GeMe4 adsorbed on α-cristobalite SiO2(101) with 4.9 single silanols per nm², coverage 0.61 per nm², intact by r2SCAN+rVV10 (remark: this method missed its lab check) => adsorption energy (negative if bound) -0.44 eV
acetic acid adsorbed on hydroxylated monoclinic HfO2(-111), with 2.3 terminal OH, 2.3 bridging OH and 2.3 H2O per nm², coverage 0.76 per nm², intact by RPBE-D3//r2SCAN+rVV10 (remark: not checked against measurements; at best metastable, as a reacted form is lower in r2SCAN+rVV10) => adsorption energy (negative if bound) -1.12 eV